DFT results

Compound, Space group, System, Method, Remark, Result
3C-SiC, -, "native silicon interstitial (Si_{i}), spin state with total moment 1 μB for defect charge +3 and 2 μB for defect charge +2", DD-r²SCAN, the spin is unsure; depends on the cell's size; such values missed their lab check, "vertical emission energy for radiative capture of an electron by the defect in charge state +3 0.52 eV; E_abs for electron photoemission to the conduction band from q = +2 (vertical) 0.80 eV; vertical optical emission energy, defect to valence band, charge +2 before capture 1.81 eV; vertical photoionization energy for hole emission from charge state +3 2.08 eV"
CH3CH* → CH3C* + H* on the Al-terminated Ni2Al3(10-11) surface, -, -, harmonic transition-state theory on rev-vdW-DF2, this method missed its lab check on barriers, "base-10 logarithm of the forward reaction rate constant in s⁻¹ at 200 °C 0.2; base-10 logarithm of the forward reaction rate constant in s⁻¹ at 300 °C 2.5; base-10 logarithm of the forward reaction rate constant in s⁻¹ at 400 °C 4.2; log10 of the reverse rate coefficient in s⁻¹ per surface site at 300 °C, for unit coverages of the reacting species -2.7"
zinc-blende Si0.5Ge0.5, -, "substitutional palladium on the silicon site (PdSi), an ordered alloy, charge +1, spin 1/2, about C3v symmetry, nucleus: Ge with 3 Si at 2.39 to 2.42 Å and 1 Pd at 2.45 Å, 4.06 Å from the atom with the most spin, mean of 3 alike", r²SCAN on HSE06 geometries, "sensitive to the k-mesh; rough, as it's sensitive to the k-mesh; the isotropic part lacks core polarization", ⁷³Ge isotropic HF parameter a -4.78 MHz; b(⁷³Ge) (hyperfine tensor with A∥ = a + 2b) -1.63 MHz
adsorbate-free monoclinic ZrO2(-111) surface, -, "ordered monolayer of the carboxylic acid C12H24O3 (R-COOH → RCOO* + H*, R = 11-hydroxyundecyl, H* on a surface anion), 2.25 molecules per square nanometre, with 1 in the computational cell", r²SCAN+rVV10 on rev-vdW-DF2 geometries, not checked against measurements, grafting energy per molecule from the vapour onto the ungrafted surface (favourable when negative) -3.42 eV
"tin-doped HfO2 in the polar Pca2_1 phase, Sn on 6.25% of cation sites", -, "(001) film, in-plane biaxial strain 0%, a single quasi-random Hf30Sn2O64 configuration, best (lowest) unconstrained path found for reversing P in 32 f.u.", DFT (LDA), not checked against measurements, "transition-state energy for polarization switching, relative to the initial polar state 38.4 meV per formula unit"
"In-Ga-Zn oxide (amorphous, 2:3:1 metal atomic ratio)", -, "O atom (neighbours Ga at 1.90 Å (which has 4 O), Zn at 2.03 Å (4 O), In at 2.08 Å (4 O), In at 2.41 Å (5 O); 2.58 Å from the defect) at an O vacancy (charge +2; the missing O was bonded to 4 In; nearest metals In at 2.0 Å, In at 2.3 Å, In at 2.3 Å, In at 2.4 Å and Ga at 3.8 Å)", DFT (r2SCAN), "not checked against measurements; a learned potential made the glass; includes a lasting rearrangement of the glass; without the cell's charged background, about 0.2 eV higher per unit of positive charge; with the core hole its sign may differ", "O 1s binding energy shift in the initial-state approximation, relative to the O mean in the pristine film 0.97 eV; initial-state contribution to the O 1s binding energy shift, referenced to the same atom with no defect present 0.80 eV"
low-cristobalite SiO2 (101) facet terminated by single silanols at 4.9/nm², -, "adsorbed product of the step O-WCl4* + AlMe3 → O-WMeCl3* + AlMe2Cl (earlier: WCl5 binds at O-H and loses Cl as HCl), surface coverage 0.61 nm⁻²", r²SCAN on r²SCAN+rVV10 geometries, the product may have lower forms, vacuum-level shift upon adsorption (vs. the adsorbate-free surface) 0.19 eV
Mo, "Im-3m, cubic", "substitutional Ti-P pair (both on Mo sites), 108-site supercell, 2.73 Å apart on lattice sites 2.73 Å apart, no shared host neighbours", PBEsol on rescaled r²SCAN geometries, the same calculation in r2SCAN missed its lab check on indium's pairs in Cu and Ag, binding energy of the complex (positive if association is favoured) -0.118 eV
OH-treated Si dangling bond (N3 back-bonded) near the Si3N4/Al0.25Ga0.75N interface on the polar faces, -, "Al0.25Ga0.75N(000-1)/a-Si3N4, N face, interface 2, distance 1.0 Å into a-Si3N4", DFT (r2SCAN), one site in one model; shallow levels aren't counted; a lower structure may be missing, "q (E_VBM ≤ EF ≤ E_CBM, Al0.25Ga0.75N) 0.00 e"
HfO2, Pca21, "interstitial H next to interstitial O, charge -3, C1 symmetry, local vibrational mode: the 3rd highest of 4", DFT (r2SCAN), -, "vibrational frequency in the harmonic approximation 1005 cm⁻¹; harmonic vibrational frequency (96-site supercell, single k-point) 1013 cm⁻¹; harmonic vibrational frequency with ¹⁸O substituted for ¹⁶O at the defect O atom 1003 cm⁻¹"
a-As2Se3, -, "reaction As-Se + HCl → As-Cl + H-Se of one molecule with one As-Se bond, at one 2.4 Å bond picked as typical, with the attacked As bonded to 3 Se, and the leaving Se to 1 Se and 1 As at an angle of 97° to the bond, with the molecule beside it, before it reacts", r²SCAN+rVV10, a learned potential made the glass, net Bader charge of the arsenic atom under attack 0.50 e; Bader charge on the leaving Se atom -0.17 e; Bader charge of the chlorine from the molecule -0.44 e; transferred-H Bader charge 0.33 e
P at the coincidence interface of Cu(111) with Al-terminated wurtzite AlN(0001), -, "substituting on the most compressed Cu site, one solute atom per 0.72 nm², matched at 13:9 surface cells, rotated by 13.9°, AlN strained by -2.2% and -2.2%", DFT (r2SCAN), "not checked against measurements; an idealized interface, with no sites tried inside the AlN", E_seg relative to a substitutional site in bulk Cu (negative if bound) -0.04 eV
"Mn single adatom on one-layer WS2, 3% biaxial stretch", -, -, r²SCAN+rVV10, may depend on the cell and k-mesh; functionals disagree on its spin, "shortest distance to an S atom at the most stable adsorption site 2.55 Å; adatom height at the lowest-energy site, relative to the outermost atom of the clean surface 1.67 Å; Bader charge at the most stable site 0.76 e; unsigned Hirshfeld spin moment of the adatom in its ground-state adsorption site 5.40 μ_B"
TaP, "I4_1md, tetragonal", "freestanding nanowire (growth direction [100], diameter 1.2 nm), 24-atom Ta12P12 repeat unit, competing spin configuration, largest moment 0.29 μB, sum of moments 0.01 μB", RPBE on rescaled r²SCAN geometries, functionals differ widely on its moments, energy per 24-atom cell relative to the spin state with moments of up to 0.3 μB summing to 0.04 μB 0.004 eV
Zn on Hf's site near the interface of amorphous HfO2 on amorphous InGa3Zn2O8, -, "1.3 Å into the amorphous HfO2 from interface 2, at a site bonded to 6 O", hybrid DFT (HSE06), one site in one model; this method missed its lab check, "isotropic part of the 17O hyperfine tensor at the atom with the largest spin, charge state 0 -23.0 MHz"
corundum (Al2O3), -, "complex of substitutional hafnium on the aluminum site and substitutional silicon on the aluminum site (HfAl–SiAl), charge -1, spin 1/2, about C3 symmetry, nucleus: O with 3 Al at 1.85 to 1.95 Å and 1 Si at 1.87 Å, 1.87 Å from the atom with the most spin, mean of 3 alike", hybrid DFT (HSE06), this charge is never the stable one, PAW-sphere p spin population of the atom 0.054 electrons